First-principles data

bare monoclinic HfO2(-111), ordered monolayer of the alcohol C18H38O (R-OH → RO* + H*, R = octadecyl, H* on a surface anion) by rev-vdW-DF2 (remark: this kind of calculation missed its lab check; at one density or more, protons moved, so the layer isn't quite the equation's product) → more stable of the coverages 2.29 and 4.58 by energy per molecule 2.29 molecules/nm²
HfZrO4 (Pc), vacancy of O, polar orthorhombic phase, Hf and Zr in alternate (001) planes, charge -1, spin 1/2, on the O site with 2 Hf and 2 Zr at a mean 2.19 Å, about C1 symmetry, nucleus: Hf with 7 O at 2.04 to 2.23 Å, 3.93 Å from the atom with the most spin by hybrid DFT (HSE06) (remark: hardly checked against measurements for such a metal; the isotropic part lacks core polarization) → principal component of A(¹⁷⁷Hf) with the smallest absolute value 7.35 MHz, ¹⁷⁷Hf HFC principal value Aii (second largest in magnitude) 7.47 MHz, hafnium-177 hyperfine interaction tensor eigenvalue farthest from zero 8.50 MHz
Si (Fd-3m), Ti_i at the 30° Shockley partial, Burgers vector 1/6⟨112⟩, line along ⟨110⟩, glide plane (111), core structure: glide set, with its core atoms paired along the line, one defect per 15.4 Å of line by DFT (r2SCAN) (remark: not checked against measurements) → core-site defect level (+1/0) above bulk Ev 0.61 eV, charge transition level ε(+1/0) in the bulk, relative to the VBM 0.69 eV
polar Pca2₁ ZrO2 containing Bi on 6.25% of cation sites together with compensating O-site vacancies on 1.56% of O sites, no applied stress, one SQS realization with cell contents Zr30Bi2O63 by r²SCAN+rVV10 → mean static dielectric constant at fixed strain 26.0, static relative permittivity εr along the long axis a at constant strain 22.3, clamped static relative permittivity along b 27.2, static dielectric tensor component ε33 at fixed strain, with 3 along the polar axis c 28.5
Ir(EtCp)(chd) adsorbed on Ir(111) precovered with 5.0 O per nm², 1.61 nm² cell, chd: 1,3-cyclohexadiene by RPBE//rev-vdW-DF2 (remark: the same calculation in rev-vdW-DF2 missed its lab check on clean surfaces; an adsorbed state may be short-lived) → E_ads (negative if bound) 0.21 eV, shift in adsorption energy vs. the clean surface (positive if weaker) -0.35 eV
D0c Pt3Al, r²SCAN geometry by r²SCAN + Boltzmann transport with a constant mean free path (remark: this method missed its lab check; the lattice has imaginary phonons at 295 K in one or more functionals; the mean Hall coefficient's sign depends on the scattering that is assumed; the bands' parts of the mean Hall coefficient nearly cancel, so unequal scattering could change even its sign) → ordinary low-field Hall coefficient RH for B ∥ a at 295 K (negative for electrons) -0.429 ×10⁻¹⁰ m³/C, 295 K low-field ordinary Hall coefficient (B along c, electrons negative, holes positive) 0.830 ×10⁻¹⁰ m³/C, 295 K ordinary Hall coeff. (low field, avg. over directions, − for electrons, + for holes) -0.009 ×10⁻¹⁰ m³/C
the gas-phase dissociative electron attachment e⁻ + Mo(OH)4 → Mo(OH)3 + OH⁻ by CCSD(T)//ωB97X-D3(BJ) (remark: not checked against measurements) → thermodynamic threshold (T = 0 K) 1.80 eV
amorphous oxide of In and Ga in the atomic ratio 1:2, O atom (bonded to 1 In and 2 Ga; to 2 In and 2 Ga without the defect; 3.11 Å from the defect) at an O vacancy (charge +2; the missing O was bonded to 4 In; nearest metals In at 2.0 Å, In at 2.2 Å, In at 2.5 Å, Ga at 3.2 Å and In at 3.5 Å) by HSE06 on r²SCAN geometries (remark: such values missed their lab check; a learned potential made the glass; includes a lasting rearrangement of the glass) → ¹⁷O QCC (C_Q) 3.84 MHz